Computed values

Within DFT-r2SCAN, interstitial O atom in the vicinity of the a-HfO₂/a-In₂O₃ interface (distance to interface 2 = 5.0 Å, in a-In₂O₃, local coordination 2 In + 1 O at q = +2, 3 In at q = -2) (remark: one site in one model; shallow levels aren't counted; includes a wider rearrangement of the stack; the defect moves or rebonds away from this site; its depth differs with its charge) is found to have a stable defect charge at EF − EV = 0, with EV that of a-In₂O₃ of 2 e and a thermodynamically stable charge state for EF at the a-In₂O₃ CBM of 0.00 e.